DFT results

We ran DFT (r2SCAN) on ZrNi2Si2 (P4/nmm, tetragonal) and found that its mean Bader atomic volume of zirconium is 13.6 Å3, its mean Bader atomic volume of nickel is 14.1 Å3 and its mean Bader atomic volume of silicon is 12.9 Å3.